Simulation summary

We ran MACE-MPA-0+D3(BJ) (machine-learned potential) on ordered W0.25Mo0.75S2 (space group Pmm2, no. 25) (under biaxial strain of +1% in the (010) plane) and found that its cell volume per atom is 18 Å³ per atom. When naquite (iron monosilicide) (P = 4 GPa) is calculated with DFT-r2SCAN, the cell volume per atom is 11 Å³ per atom.